First-principles data

HSE06 on r2SCAN geometries gives an O atom (bonded to 3 In at 2.01 to 2.10 Å) in amorphous In2O3 (defect-free, quenched sample 1) (remark: such values missed their lab check; a learned potential made the glass) a quadrupole coupling C_Q of ¹⁷O of 6.66 MHz.

r2SCAN+rVV10 with HSE06 band edges predicts that W in an interstitial position in zincblende InP (#216) (remark: a lower state may be missing; spin-orbit coupling matters here, and is left out; less sure for a partly filled d or f shell; a charge may not be stable) has a transition level above valence band (+3/+2) of 0.44 eV and a transition level below conduction band (+3/+2) of 0.98 eV.

rev-vdW-DF2 gives I2/IrSi(011), Si-terminated, axes b < a < c (remark: this method missed its lab check; some starts fell apart, so it may be short-lived) an adsorption energy (negative if bound) of -1.13 eV and a formation energy (against HI(g) and H2(g)) of -1.12 eV.

r2SCAN+rVV10 predicts that a surface O atom (bonded to 3 Ti; accepting an H bond from N; 0.1 Å below the adsorbate-free surface's top heavy atom; one of 3 alike) beside reacted Mo(NMe2)4 (turned into C8H27MoN4 (with H3 from the slab, on O)) on TiN(111), with a full layer of O in the places of the next N, and H on one O in three (coverage 1.08 per nm²) (remark: an idealized termination; other products may be lower) has a shortest bond length O-Ti of 1.96 Å, a longest bond length O-Ti of 2.00 Å and a hydrogen-bond length from H to its acceptor (accepted from N) of 1.78 Å.

a collision-limit estimate on ωB97M-V//PBE0-D3(BJ) predicts that the gas-phase reaction GaEt3(PMe3) → GaEt3 + PMe3 (remark: not checked against measurements) has a log10 of an upper bound on the high-pressure rate constant in s⁻¹ (200 °C) of 10.3, a log10 of an upper bound on the high-pressure rate constant in s⁻¹ (300 °C) of 11.8 and a log10 of an upper bound on the high-pressure rate constant in s⁻¹ (400 °C) of 12.8.

DFT (LDA) predicts that cation–anion codoped Pca2₁ HfO<sub>2</sub> (V on 6.25% of cation sites, N on 3.12% of anion sites) (0 GPa, Hf<sub>30</sub>V<sub>2</sub>O<sub>62</sub>N<sub>2</sub> quasirandom supercell, single configuration) (remark: not checked against measurements) has a lattice constant a of 5.175 Å, a lattice constant b of 4.956 Å and a lattice constant c of 4.984 Å.

DFT-r2SCAN predicts that GaN (P63mc) with Si on 6.25% of the N sites (2.7×10²¹ cm⁻³) (periodic array of neutral dopants, at the undoped r2SCAN lattice, no spin-orbit coupling) (remark: not checked against measurements) has a shift of the conduction band edge on doping (aligned at the host's cores) of 0.113 eV, a spectral weight kept by the conduction band edge of 83 %, a share of the conduction band edge on Si of 0.9 % and a spin splitting of the conduction band edge (minority minus majority) of 0.021 eV.

transition-state theory on rev-vdW-DF2//r2SCAN+rVV10 (no better than guessing on published processes) predicts that the initial uptake of MoCl5 after the inhibitor trichloro(propyl)silane (100 Pa; a full layer wherever it stays) on bare W(110) versus amorphous Si3N4 with 4.3 NH2 and 4.3 NH per nm² (precursor at 10 Pa) (remark: this method missed its lab check on sticking probabilities; first steps on ideal surfaces, not a film's selectivity; one patch of a glass that a learned potential made; the slab has a lower form; this approach missed its lab check on selectivity; uptake on Si3N4 is rough; uptake on W(110) is rough) has a log10 of the uptake rate on W(110) over that on Si3N4 (250 °C) of 18.7.

harmonic transition-state theory on optB88-vdW//rev-vdW-DF2 gives C<sub>2</sub>H<sub>5</sub>* + O* -> CH<sub>3</sub>CH* + OH* on Mo (111) (remark: the same calculation in rev-vdW-DF2 missed its lab check on barriers) a log10 of the forward rate constant in s⁻¹ (200 °C, per site at unit coverages) of 1.7, a log10 of the forward rate constant in s⁻¹ (300 °C, per site at unit coverages) of 3.7, a log10 of the forward rate constant in s⁻¹ (400 °C, per site at unit coverages) of 5.1 and a log10 of the backward rate constant in s⁻¹ (300 °C, per site at unit coverages) of 8.0.

DFT-PBEsol gives Si substituting for Al at the coincidence interface of NiAl(110) with Si-terminated 3C-SiC(111) (one solute atom per 1.16 nm², matched at 10:14 surface cells, rotated by 10.9°, SiC strained by 1.4% and -0.6%) (remark: not checked against measurements; an idealized interface, with no sites tried inside the SiC) a segregation energy from a substitutional site in bulk NiAl (negative if bound) (most stable site) of -0.46 eV.

LC-ωPBE-D3(BJ)/SMD//B3LYP-D4 gives the oxidation of SiH<sub>2</sub>F–GeH<sub>3</sub> (SiGe model cluster) at the Si–Ge bond by CH3COOOH(aq) (explicit solvation by 3 extra waters, 1 molar etchant, oxidation in more than one elementary step) (remark: this method missed its lab check; the change with temperature is unreliable; ωB97M-V's barriers for Ge and SiGe are far above those from measured etch rates) a log10 of the Eyring rate per bond in s⁻¹ (80 °C, 1 mol/L of etchant) of -2.0.

DFT-PBEsol gives Cl substituting for Ti at the metastable form of the coincidence interface of C54 TiSi2(001) with N-terminated TiN(111) (one solute atom per 1.38 nm², matched at 7:19 surface cells, rotated by 4.2°, TiN strained by -3.1% and -3.6%, with a the shortest axis and c the longest) (remark: the same calculation in r2SCAN missed its lab check; an idealized interface, with no sites tried inside the TiN; the clean interface may be only metastable; the fracture surfaces are metastable; the conductor would break within itself first) a Rice-Wang change in the work of separation per solute atom (negative if embrittling) (solute on the TiSi2 fracture surface) of -5.21 eV.

PBE0-D3(BJ) gives the gas-phase reaction TaCl4(SMe) → TaCl4 + SMe a Ta-S distance to the leaving ligand in the reactant of 2.342 Å, a total Wiberg-Mayer bond order to the leaving ligand of 1.17, a relaxed force constant of the bond that breaks of 223 N/m, a Bader charge on the leaving ligand in the reactant of -0.34 e and an electronic dissociation energy to unrelaxed fragments of 343 kJ/mol.

transition-state theory on rev-vdW-DF2//r2SCAN+rVV10 gives the reaction benzaldehyde → C7H5O* + H* (by C-H scission) on bare Ru(0001) (1.01 nm² cell, gas at 10 Pa) (remark: this method missed its lab check on sticking probabilities) a Arrhenius activation energy of the reaction from the adsorbed state (250 °C) of 0.37 eV, a log10 of the rate constant of the reaction from the adsorbed state in s⁻¹ (250 °C) of 9.5, a log10 of the reverse rate constant in s⁻¹ (250 °C) of 8.0 and a log10 of the reaction probability per collision (250 °C) of 0.0.

optB88-vdW//rev-vdW-DF2 predicts that the decomposition of chemisorbed or physisorbed SiCl<sub>3</sub>F to surface-bound SiCl<sub>2</sub>F and Cl on Co/Si-terminated CoSi(100) (remark: not checked against measurements) has a reaction energy (each species adsorbed separately) of -1.10 eV.

ωB97X-D3(BJ) predicts that gaseous InF2(NH2)⁺ (doublet, cation of: amidodifluoroindium) has a Hirshfeld charge on the In atom of 1.13 e, a Hirshfeld charge on each F atom of -0.26 e, a Hirshfeld charge on the amido ligand of 0.40 e, a Hirshfeld spin population on the In atom of 0.04, a Hirshfeld spin population on each F atom of 0.00 and a Hirshfeld spin population on the amido ligand of 0.97.